| Crystal | Case | Method | Remark | Total spin magnetic moment (q = +1) [μ_B] | Distance from the N atom to its nearest bonded neighbor, O, in the +1 charge state [Å] | Q(N) from IAO analysis, charge state +1 [e] |
|---|---|---|---|---|---|---|
| N-decorated O vacancy near the interface of amorphous SiO<sub>2</sub> on amorphous InGaZnO<sub>4</sub> (interface model 2) | within non-crystalline InGaZnO<sub>4</sub>, 3.2 Å from interface no. 1 | HSE06 hybrid DFT | one site in one model | 0.00 | 1.503 | -0.85 |